CrMn2GaC [P4/mmm] by r²SCAN => electric field gradient Vzz at C -1.20 ×10²¹ V/m², quadrupole asymmetry parameter for carbon 0.66
Ti4MoC4 [I4/m] by r²SCAN => average interband ε₂ between 800 and 2500 nm 29
RbGaSi3O8 [P-1] by HSE => computed smallest direct gap 6.56 eV, computed E_gap with SO coupling 6.50 eV
Ta6MnAl6 [R-3m] by r²SCAN => maximum spin moment within an atomic sphere 3.00 Bohr magnetons